Q: What does ωB97M(2)//PBE0-D3(BJ) give for the gas-phase reaction SnH3(OH) → SnH2(OH) + H?
A: The bond dissociation enthalpy at 298 K is 312.5 kJ/mol.

Task: estimate the r²SCAN-D4//ωB97X-D3(BJ) result for e + CH2OH → OH + CH2+ + 2e (dissociative ionization, gas phase) (parent molecule: hydroxymethyl radical) (remark: not checked against measurements).
Answer: thermochemical threshold energy at 0 K 14.99 eV

Task: estimate the r²SCAN on HSE06 geometries result for a Ga vacancy paired with a B substitutional on Ga in wurtzite gallium nitride (P6_3mc, no. 186) (charge -1, spin 1, about C1 symmetry, nucleus: Ga with 4 N at 1.92 to 1.96 Å, 5.26 Å from the atom with the most spin).
Answer: quadrupole coupling eQVzz/h of ⁶⁹Ga 11.8 MHz and net spin on the atom (in its Voronoi cell) -0.007 electrons

Q: What does scalar-relativistic LDA give for an isolated neutral W–Pb atom pair (lowest electronic state found, head-on collision, by centre-of-mass energy) (remark: not checked against measurements)?
A: The distance of closest approach (at 300 eV) is 1.030 Å, the distance of closest approach (at 1000 eV) is 0.784 Å and the distance of closest approach (at 3000 eV) is 0.592 Å.

Q: What does optB88-vdW//rev-vdW-DF2 give for the reaction TaCp(CO)2* → Ta(CO)2* + (Cp)* on Si-terminated TaSi2(10-12) (remark: the same calculation in rev-vdW-DF2 missed its lab check; the surface itself rearranges; DFT didn't follow the whole path)?
A: The activation barrier from the adsorbed reactant is 2.34 eV.

Task: estimate the a collision-limit estimate on r²SCAN-D4//PBE0-D3(BJ) result for the gas-phase reaction [AlEtCl2]2 → 2 AlEtCl2 (remark: not checked against measurements).
Answer: log10 of an upper bound on the high-pressure rate constant in s⁻¹ (200 °C) 5.4, log10 of an upper bound on the high-pressure rate constant in s⁻¹ (300 °C) 7.9 and log10 of an upper bound on the high-pressure rate constant in s⁻¹ (400 °C) 9.7

Q: What does RPBE give for interstitial H at the coincidence interface of RuAl(110) with Ta-terminated WC-type TaN(0001) (one solute atom per 1.51 nm², matched at 6:10 surface cells, rotated by 24.7°, TaN strained by 1.6% and -0.5%) (remark: not checked against measurements; an idealized interface, with no sites tried inside the TaN)?
A: The segregation energy from an interstitial site in bulk RuAl (negative if bound) (most stable site) is -0.41 eV.

Q: What does LAK on r²SCAN geometries give for a Ga atom (neighbours O at 1.87, 1.88 and 1.89 Å; nearest metal Zn at 2.69 Å; 1.77 Å from the defect) with the most spin in its sphere at an O vacancy (charge +1; the missing O was bonded to 2 Ga and 2 Zn; nearest metals Zn at 1.4 Å, Ga at 1.8 Å, Zn at 2.3 Å, Ga at 2.3 Å and Ga at 3.4 Å) in amorphous In-Ga-Zn oxide (In:Ga:Zn = 1:3:2) (remark: a learned potential made the glass; this form is never the stable one in HSE06)?
A: The net s spin on the atom (in its PAW sphere) is 0.122 electrons, the net p spin on the atom (in its PAW sphere) is 0.114 electrons and the net d spin on the atom (in its PAW sphere) is 0.006 electrons.

Q: What does r²SCAN+rVV10 give for a single Rh adatom on bare W-terminated WC(0001)?
A: The distance to the nearest W atom (at its lowest site) is 2.50 Å, the height above the clean surface's outermost atom (at its lowest site) is 1.86 Å, the Bader charge (at its lowest site) is -0.65 e and the magnitude of its Hirshfeld spin moment (at its lowest site) is 0.46 μB.

Q: What does rev-vdW-DF2 give for Ru in place of one Mo atom 2.3 Å below the stepped Mo(321) surface?
A: The height of Ru above the clean surface's top atoms is -2.34 Å, the displacement of Ru from the lattice site is 0.02 Å, the distance from Ru to the nearest Mo is 2.51 Å, the Bader charge of Ru is -0.64 e and the largest displacement of a host atom is 0.05 Å.

Task: estimate the r²SCAN+rVV10 result for vacancy-compensated In-doped ZrO2 in the antipolar Pbca structure, 6.25% In on cation sites, 1.56% V_O on O sites (stress-free, one quasi-random Zr30In2O63 cell) (remark: not checked against measurements).
Answer: shortest edge of the pseudocubic cell 5.039 Å, middle edge of the pseudocubic cell 5.103 Å and longest edge of the pseudocubic cell 5.260 Å

Q: What does PBEsol give for Rh self-diffusion along the coincidence interface of Rh(111) with bcc Ta(110) (matched at 6:5 surface cells, rotated by 19.5°, Ta strained by -0.4% and -2.4%) (remark: the same calculation in r2SCAN missed its lab check; an idealized interface; metastable, as the host can rebuild around the defect)?
A: The migration barrier of the Rh vacancy (along [-101]) is 1.70 eV and the migration barrier of the Rh vacancy (along [1-21]) is 1.70 eV.